K3GaP2 in C2/c | PBE+D3(BJ) (remark: doubtful: it includes the strain energy of another functional's geometry) | enthalpy of formation -0.38 eV atom⁻¹
HfSiSe in P4/nmm, -1% isotropic strain within the (001) plane | r2SCAN | average of the two in-plane principal stresses (tension taken as positive) 2.135 GPa
RuPtPdNi in Pmmm | PBEsol | mean atomic volume 13.4 A^3/atom
WMoS2Se2 in Cm, +0.75% isotropic strain within the (100) plane | PBE+D3(BJ) (remark: doubtful) | CBM effective mass 0.63 mₑ